DFT results

At the PBEsol level, CaGa2As2O7 [R32] shows a directionally averaged hole effective mass (harmonic mean) of 2.913 m₀. According to HSE06, Ti₃PtZn₂ [P4mm] has a calculated electronic band gap of 0.00 eV. At the r2SCAN+D3(BJ) level, CaSc2ZrO6 [R3] (at 5 GPa) shows a lowest zone-center optical phonon frequency (negative if imaginary) of 187.2 cm⁻¹, a mean electronic dielectric constant ε∞ of 4.197, a direction-averaged n(0) of 2.049 and a birefringence Δn (ne − no) of -0.073. In the lab, unstrained ZrSiO4 (body-centred tetragonal, I41/amd) shows a band gap of 6.5 eV (approximate experimental value). According to HSE06, zircon (ZrSiO₄) ((110) plane strained biaxially by +1.5%) has a calculated electronic band gap of 6.35 eV. At the PBEsol level, TaPtAl [F4̄3m] (remark: doubtful) shows a mean electronic dielectric constant ε∞ of 23.73, an average lattice thermal conductivity at 300 K of 54.48 W/m-K, a Tr(κL)/3 at 300 K with zero isotopic mass variance of 55.15 W/m-K and a direction-averaged n(0) of 4.872. At the HSE06 level, ordered Cs₀.₂₅K₀.₇₅H [I4/mmm] ((001) plane strained biaxially by +1.6%) shows a calculated lowest direct bandgap of 3.602 eV. At the r²SCAN level, HgSO₄ [Pmn2₁] shows a Hill-averaged shear modulus GH of 21.56 GPa, a Hill-averaged Young's modulus of 58.91 GPa, a Voigt-Reuss-Hill Poisson ratio ν_VRH of 0.366, a polycrystalline longitudinal sound velocity of 3.995 km s⁻¹ and a transverse elastic wave velocity in the polycrystal of 1.837 km s⁻¹. According to HSE06+D3(BJ), VTe₂ [R3m] has a net spin moment of 0.33 μ_B/atom.